Simulation summary

Task: estimate the PBE+D3(BJ) result for Ga5Al3S8 [P3m1].
Answer: density 3.334 g/cm³, mean distance to the nearest neighbour 2.329 Å, lattice constant a 3.571 Å, lattice constant c 30.95 Å and mean distance from the S site to its 3 nearest neighbours 2.329 Å

Q: What does GGA-PBEsol give for PdPtNi$_2$ [R$\bar{3}$m, No. 166]?
A: The magnetic moment is 0.5 μB per atom.

Q: What does GGA-PBE give for zinc-blende aluminum phosphide ((111)-plane biaxial strain: +0.8%)?
A: The calculated band gap is 1.6 eV.
As measured, unstrained AlP (F-43m) has a band gap of 2.49 eV.

Task: estimate the DFT-LDA result for K$_4$CdP$_2$ [R$\bar{3}$m, No. 166] (ε = +1.6% along [11$\bar{2}$0], all other strain components zero).
Answer: calculated band gap 0.7 eV